Calculated properties

When CsCl-type NaH is calculated with r2SCAN+rVV10, the surface energy of the lowest termination of (111) is 0.18 J/m².